| formula | system | theory | remark | oxygen K-edge XAS onset (0.25 Mb cross-section threshold) [eV] | intensity-weighted mean energy of the O K-edge absorption (528–548 eV) [eV] | energy position of peak 1 of 3 in the O K-edge X-ray absorption near-edge structure [eV] | position of the 2nd of 3 oxygen K-edge absorption peaks [eV] | hν at O K-edge XAS peak 3 of 3 [eV] |
|---|---|---|---|---|---|---|---|---|
| a-InGaZnO4 | O atom (neighbours Ga at 1.97 Å (which has 4 O), Zn at 2.03 Å (5 O), In at 2.09 Å (5 O), In at 2.33 Å (4 O); 2.39 Å from the defect) at an O vacancy (charge 0; the missing O was bonded to 1 In, 2 Ga and 1 Zn; nearest metals In at 1.6 Å, Zn at 2.0 Å, Ga at 2.3 Å, Ga at 2.5 Å and Ga at 2.8 Å), broadening = 1 eV, energy calibrated to expt. ZnO peak | r²SCAN with a full core hole | such values missed their lab check; a learned potential made the glass | 531.66 | 538.82 | 534.3 | 538.5 | 542.8 |